First-principles data

Task: estimate the r²SCAN result for Sc<sub>2</sub>ZrRu intermetallic [Imm2, No. 44].
Answer: nearest-neighbour Zr–Ru distance 2.61 Å and nearest-neighbour Sc–Ru distance 2.67 Å

Q: What does r²SCAN+rVV10 give for K<sub>3</sub>Pr<sub>2</sub>PmSe<sub>6</sub> (potassium praseodymium promethium selenide) [C2/m, No. 12]?
A: The nearest-neighbour Pm–Se distance is 2.96 Å, the nearest-neighbour Pr–Se distance is 2.99 Å and the nearest-neighbour K–Se distance is 3.29 Å.

Q: What does r²SCAN+U+rVV10 give for NaCaMnCl5 [C2/c]?
A: The nearest-neighbour Mn–Cl distance is 2.36 Å, the nearest-neighbour Ca–Cl distance is 2.67 Å and the nearest-neighbour Na–Cl distance is 2.80 Å.

Task: estimate the r²SCAN result for PrNi<sub>2</sub>Si<sub>2</sub> (praseodymium nickel silicide) [I4/mmm, No. 139].
Answer: nearest-neighbour Ni–Si distance 2.32 Å and nearest-neighbour Pr–Si distance 3.14 Å

Task: estimate the r²SCAN+rVV10 result for C<sub>5</sub>H<sub>5</sub>BBrNO<sub>2</sub> [P2<sub>1</sub>/c, No. 14].
Answer: nearest-neighbour H–O distance 0.98 Å, nearest-neighbour C–H distance 1.08 Å, nearest-neighbour C–N distance 1.32 Å, nearest-neighbour B–O distance 1.35 Å, NN C–C separation 1.39 Å and nearest-neighbour C–Br distance 1.91 Å

Task: estimate the r²SCAN+rVV10 result for Cs3Rb5H8 [R-3m].
Answer: nearest-neighbour Rb–H distance 2.97 Å and nearest-neighbour Cs–H distance 3.10 Å

Q: What does r²SCAN give for Sc<sub>2</sub>Ru<sub>6</sub>BC [Fm-3m, No. 225]?
A: The nearest-neighbour Ru–C distance is 2.01 Å, the nearest-neighbour Ru–B distance is 2.06 Å and the nearest-neighbour Sc–Ru distance is 2.88 Å.

Task: estimate the r²SCAN result for MoPt<sub>9</sub>Cu<sub>2</sub> intermetallic [P4/mmm, No. 123].
Answer: nearest-neighbour Pt–Cu distance 2.71 Å, NN Pt–Pt separation 2.74 Å and nearest-neighbour Mo–Pt distance 2.75 Å

Q: What does r²SCAN give for MgAg<sub>5</sub>Au<sub>6</sub> intermetallic [Cmmm, No. 65]?
A: The nearest-neighbour Mg–Au distance is 2.86 Å, the nearest-neighbour Ag–Au distance is 2.88 Å and the NN Ag–Ag separation is 2.89 Å.

Task: estimate the r²SCAN result for Pd<sub>5</sub>Sn intermetallic [C2/m, No. 12].
Answer: NN Pd–Pd separation 2.77 Å and nearest-neighbour Pd–Sn distance 2.78 Å

Task: estimate the r²SCAN result for Nb4VRu5 [P4/mmm].
Answer: nearest-neighbour V–Ru distance 2.56 Å and nearest-neighbour Nb–Ru distance 2.67 Å

Q: What does r²SCAN give for AuSb<sub>2</sub>O<sub>6</sub> [P2<sub>1</sub>/c, No. 14]?
A: The nearest-neighbour Sb–O distance is 1.95 Å and the nearest-neighbour Au–O distance is 2.12 Å.